DFT results

1. Hf₃V₃Al₆C₁₀ in #164, -1.5% biaxial strain in the (0001) plane: MACE-MPA-0 (machine-learned potential) volume 10.9 Å³/atom
2. FeCo₂NiB₂ in #8, -1% biaxial strain in the (010) plane: PET-OMat-S (machine-learned potential) volume 8.7 Å³/atom